{"compound": "CsGeNi", "space_group": "No. 62", "system": "(0 0 1) slab, spin-unpolarized", "method": "r2SCAN meta-GGA", "electron work function [eV]": 1.85}
{"compound": "ClCs3O", "space_group": "No. 62", "system": "nitrogen atom occupying an oxygen lattice site (N_O)", "method": "r2SCAN+rVV10, against HSE06's band edges", "donor level below the CBM [eV]": 1.81, "acceptor ionization energy of the dopant [eV]": 2.68}
{"compound": "AgCu4Yb", "space_group": "No. 216", "method": "r2SCAN meta-GGA", "net spin moment [μB/atom]": 0.00}
{"compound": "Pb3Pt2", "space_group": "No. 164", "system": "(0001) slab", "method": "r2SCAN+rVV10", "electron work function [eV]": 3.76}